Within DFT-r2SCAN, a (100)-oriented In₂Ga₂S₃Se₃ surface (space group C2) (19.0 Å film) is found to have a calculated Eg^dir of 0.698 eV.

Within PET-OMat-S (machine-learned potential), a (110)-oriented V₂CrMn surface (space group Fm3̄m) (8.1 Å film) is found to have a γ_surf of 2.95 J/m2.

In experiments on Ta2O5 (phase not stated), the band gap is 4.0 eV (n-type). Within mTASK, tantalum-site manganese in Ta₂O₅ (space group Pmmn) (12.5% Mn) is found to have a calculated largest energy gap near the Fermi level of 1.295 eV and a calculated energy gap between occupied and unoccupied states of 1.295 eV.

Vanadium-site gold in L12 VCo₃ (1 in 8) was studied in DFT-r2SCAN, where its substitution energy E_sub equals 3.29 eV.